Compound, Symmetry, System, Method, Remark, Result
In2GeS, I-42d, -, LDA, -, shear modulus (Hill average) 22.42 GPa; Young's modulus (Hill average) 59.13 GPa; elastic constant C11 70.42 GPa; elastic constant C12 46.75 GPa; elastic constant C13 44.39 GPa; elastic constant C33 77.25 GPa
IrCo₄, R-3m, -, LDA, doubtful: it includes the strain energy of another functional's geometry, energy of formation 0.15 eV/atom
Ti2V3C4, C2/m, at 12 GPa, r2SCAN, -, volume 9.8 Å³/atom
K2ZnGeCl6, R3, +3% biaxial strain in the (10-10) plane, PBEsol, without LO-TO splitting, top optical phonon 347 cm-1
calcium metagermanate perovskite, Pnma, -1.5% biaxial strain in the (100) plane, r2SCAN, -, lowest optical phonon at the zone centre (negative if imaginary) 153.4 cm⁻¹; mean electronic relative permittivity 4.022; long-wavelength refractive index (mean over directions) 2.005
ordered GaTe₀.₅Se₀.₅, P-6m2, +2.4% uniaxial strain along [11-20], rVV10, -, volume 28.8 Å³/atom
CdI2-type platinum dioxide, -, -, LDA, -, lowest optical phonon at the zone centre (negative if imaginary) 513.5 cm⁻¹
ordered Y₃Al₀.₅Ga₀.₅N, Fm-3m, +6.75% shear strain between [110] and [001], HSE06, without LO-TO splitting, top optical phonon 441 cm-1